DFT results

Task: estimate the optB88-vdW//rev-vdW-DF2 result for the reaction C2H2* → CHC* + H* on Rh(111) precovered with 4.0 CH3C per nm² (1.01 nm² cell) (remark: the same calculation in rev-vdW-DF2 missed its lab check on clean surfaces' barriers; any barrier to entering the layer is left out).
Answer: energy of the transition state relative to the gas-phase reactant -1.49 eV

Q: What does r²SCAN+rVV10//rev-vdW-DF2 give for the reaction Ru(acac)2(CO)2* → Ru(acac)2(CO)* + CO* on Ru(0001) precovered with 1.3 acac per nm² (1.59 nm² cell, acac: acetylacetonate) (remark: the same calculation in rev-vdW-DF2 missed its lab check on clean surfaces' barriers; any barrier to entering the layer is left out)?
A: The energy of the transition state relative to the gas-phase reactant is -3.11 eV.

Q: What does r²SCAN+rVV10//rev-vdW-DF2 give for *N2H4 → *NH2NH + *H on Mo(110) predosed with chlorine to 8.9 atoms nm⁻² (lateral cell area: 1.12 nm²) (remark: the same calculation in rev-vdW-DF2 missed its lab check on clean surfaces' barriers; the barrier may be too high, as the path starts above the reactants' lowest state; the layer rearranges into a higher form than its reference, and a lower one may exist)?
A: The energy of the transition state relative to the gas-phase reactant is 0.45 eV and the energy of the transition state less that on the clean surface, both relative to the gas is 1.74 eV.